DFT results

formula  space group  functional  N K-edge linear dichroism [Mb]  energy of the first N K-edge peak below the conduction band minimum (BSE) [eV]
HCN  Imm2  BSE on r2SCAN  15.867  6.3
(HF)3(NF3)  R-3  BSE on r2SCAN  16.263  9.6
(NF4)(BF4)  P-43m  BSE on r2SCAN  0.000  7.8
NH4I  P4/nmm  BSE on r2SCAN  0.834  1.1